Calculated properties

[PET-OMAD-S+D3(BJ) (machine-learned potential)] IrKS2 (space group R3m), -1.5% axial strain in the [0001] direction (remark: without LO-TO splitting): highest optical phonon frequency at Γ = 354 cm⁻¹
[GW (G₀W₀@HSE06)] ordered MgS0.25Se0.75 (space group R3m): calculated smallest direct gap = 4.571 eV
[r²SCAN] GaAl2Zn6V3 (space group C2/m), at p = 4 GPa: DOS within ~0.4 eV of E_F = 0.321 states/eV per atom
[v2-sregTM] rubidium zinc chloride (space group I4/mmm): electron effective mass = 0.51 m₀